Computed values

compound; method; phonon resistivity ρph perpendicular to c at T = 300 K [uOhm cm]; phonon-limited resistivity along the c axis at 300 K [uOhm cm]; λ; electronic MFP λe (T = 300 K) [nm]
NiAs-type ScTe; r²SCAN; 62.78; 28.88; 0.349; 4.665